Task: estimate the r²SCAN result for Li7Nb8O24 [P1].
Answer: gap slope with pressure -19.5 meV/GPa, calculated gap slope with log volume 2.10 eV and hydrostatic bulk modulus 108 GPa

Task: estimate the r²SCAN+rVV10 result for C12H12FNO3 [P-1].
Answer: gap slope with pressure -72.8 meV/GPa, calculated gap slope with log volume 0.84 eV, calculated least direct gap slope with log volume 0.99 eV and hydrostatic bulk modulus 11.6 GPa

Task: estimate the r²SCAN+rVV10 result for C₁₀H₁₄Cl₂MnN₂O₂ [No. 2].
Answer: gap slope with pressure -135 meV/GPa, calculated gap slope with log volume 2.51 eV, calculated least direct gap slope with log volume 2.51 eV, log moment slope with log volume 0.00 and hydrostatic bulk modulus 18.6 GPa

Q: What does r²SCAN give for Nd2B8O15 [P2/c] (remark: 4f levels left out)?
A: The gap slope with pressure is 16.1 meV/GPa, the calculated gap slope with log volume is -3.15 eV, the calculated least direct gap slope with log volume is -3.14 eV and the hydrostatic bulk modulus is 195 GPa.

Q: What does r²SCAN give for Sr₄Ta₂O₉ [No. 165]?
A: The gap slope with pressure is 33.6 meV/GPa, the calculated gap slope with log volume is -3.48 eV, the calculated least direct gap slope with log volume is -3.48 eV and the hydrostatic bulk modulus is 104 GPa.

Task: estimate the r²SCAN+U+rVV10 result for Cs₅FeO₄ [No. 14].
Answer: gap slope with pressure 176 meV/GPa, calculated gap slope with log volume -4.65 eV, calculated least direct gap slope with log volume -4.68 eV, log moment slope with log volume 0.01 and hydrostatic bulk modulus 26.4 GPa

Task: estimate the r²SCAN result for RuSbS [P21/c].
Answer: gap slope with pressure 7.3 meV/GPa, calculated gap slope with log volume -1.04 eV, calculated least direct gap slope with log volume -2.43 eV and hydrostatic bulk modulus 143 GPa

Q: What does r²SCAN+U give for BaMnCr₂O₈ [No. 164]?
A: The gap slope with pressure is -65.8 meV/GPa, the calculated gap slope with log volume is 4.01 eV, the calculated least direct gap slope with log volume is 4.05 eV, the log moment slope with log volume is -0.10 and the hydrostatic bulk modulus is 60.9 GPa.

Task: estimate the r²SCAN result for Ca3Mg2Cu2P4 [P-3m1].
Answer: gap slope with pressure -18.5 meV/GPa, calculated gap slope with log volume 1.28 eV, calculated least direct gap slope with log volume -0.13 eV and hydrostatic bulk modulus 69.2 GPa

Q: What does r²SCAN give for LiSrAl₃N₄ [No. 2]?
A: The gap slope with pressure is 2.9 meV/GPa, the calculated gap slope with log volume is -0.41 eV, the calculated least direct gap slope with log volume is -1.21 eV and the hydrostatic bulk modulus is 139 GPa.

Task: estimate the r²SCAN result for PaMnH₆ [No. 166].
Answer: gap slope with pressure 11.4 meV/GPa, calculated gap slope with log volume -1.40 eV, calculated least direct gap slope with log volume -2.35 eV and hydrostatic bulk modulus 123 GPa

Q: What does r²SCAN+U give for TiGeVO₆ [No. 102]?
A: The gap slope with pressure is 0.5 meV/GPa, the calculated gap slope with log volume is -0.12 eV, the calculated least direct gap slope with log volume is -0.12 eV, the log moment slope with log volume is 0.55 and the hydrostatic bulk modulus is 247 GPa.